Cs2CaClI3 (Immm) by r2SCAN0 -> volume 46.4 Å³ per atom
Pt10CdIn (Cmmm), +0.8% biaxial strain in the (001) plane by PET-MAD-S 1.6 (machine-learned potential) -> volume 16.0 Å³ per atom
C3SiTiW (P3m1, no. 156) by GGA-PBEsol -> density of states within about 0.2 eV of the Fermi level 0.378 states/eV per atom, elastic constant C11 342.0 GPa, elastic constant C12 145.9 GPa, elastic constant C13 131.8 GPa, elastic constant C33 400.8 GPa, elastic constant C44 -3.80 GPa
Ba2F2O2Pt (I4/mmm, no. 139), under biaxial strain of -2.4% in the (110) plane by r²SCAN -> lattice constant a 4.140 Å, lattice constant c 13.81 Å, density 7.578 g/cm³, mean distance to the nearest neighbour 2.373 Å, shortest distance from Ba to its first shell of neighbours 2.600 Å, longest distance from Ba to its first shell of neighbours 2.796 Å